DFT results

r2SCAN ΔSCF on r2SCAN+rVV10 geometries run on α-cristobalite SiO2(101) with 4.9 single silanols per nm², surface O atom (bonded to Si, and to Si of the adsorbate; level with the adsorbate-free surface's top heavy atom) beside the adsorbed product of the step O-SiMe2(NMe2)* + O3 → O-SiMe2(NMeCH2-OOOH)* (earlier: SiMe2(NMe2)2 binds at O-H and loses NMe2 as HNMe2), coverage 0.61 per nm² (remark: its lab check passed, but had no case like this; the product may have lower forms) finished: O 1s BE (vs. E_vac of the adsorbate-free surface, one-point calibration to experiment) = 537.80 eV, EB(O 1s) − EB(substrate O 1s) = -0.18 eV, O 1s core-level shift excluding final-state screening, relative to the same line of the substrate = -0.11 eV, O 1s final-state shift vs. the substrate line = -0.07 eV
HSE06 ΔSCF on r2SCAN+rVV10 geometries run on amorphous Al2O3 surface at a coverage of 7.2 OH per nm², surface O atom (bonded to 3 Al; 3.3 Å below the adsorbate-free surface's top heavy atom) beside intact adsorbed AlMe2(OiPr), coverage 0.90 per nm² (remark: its lab check passed, but had no case like this; one small patch, and a learned potential made the glass; the surface is metastable, as it has a lower form; a bond of the surface opens) finished: O 1s BE (vs. E_vac of the adsorbate-free surface, one-point calibration to experiment) = 536.79 eV, EB(O 1s) − EB(substrate O 1s) = 0.80 eV